Calculated properties

[r²SCAN+rVV10] a vacancy of O at the 180° domain wall on (010) in polar orthorhombic (Pca21) Hf0.5Zr0.5O2, with the tetragonal pattern kept and the polar layers in register, cations ordered in planes that alternate along c, at -1% biaxial strain across the polar axis, charge 0, defect at (0.25, 0.75, 0.25) of the non-polar parent's cell, 3-fold O site, one defect per 53 Å² of wall, wall moving with oxygen staying in its cation tetrahedron (remark: not checked against measurements; the wall slides freely from some places): overall migration barrier of the domain wall past the defect in the easier direction = 0.228 eV, Ea for domain-wall motion past the defect (overall, hard direction) = 0.261 eV
[RPBE] diffusion of Th along the Σ9 (221)[1-10] symmetric tilt grain boundary of fcc Ir (remark: the same calculation in r2SCAN missed its lab check): energy of substitutional Th relative to the lowest-energy Th configuration there = 0.98 eV, substitutional thorium–iridium vacancy pair energy relative to the most stable thorium state there = 0.00 eV
[r2SCAN meta-GGA] HfC (hafnium monocarbide) in No. 225, under uniaxial tension along [100], all other stress components relaxed: E_strain at tensile strain ε = 1% = 1.8 meV atom⁻¹, E_strain at tensile strain ε = 2.5% = 10.9 meV atom⁻¹, E_strain at tensile strain ε = 5% = 39.8 meV atom⁻¹, E_strain at tensile strain ε = 7.5% = 81.7 meV atom⁻¹
[DD-PBE0 on HSE06 geometries] α-quartz silicon dioxide, Sn incorporated on the Si sublattice complexed with Sn incorporated on the Si sublattice, charge -1, spin 1/2, about C1 symmetry, nucleus: Sn with 4 O at 1.94 to 2.03 Å, part of the defect, 2.03 Å from the atom with the most spin (remark: a lower, rearranged state exists; the isotropic part lacks core polarization): isotropic ¹¹⁹Sn hyperfine coupling constant A_iso = -4675 MHz, axial component b of the tin-119 hyperfine tensor (A∥ = A_iso + 2b) = -126 MHz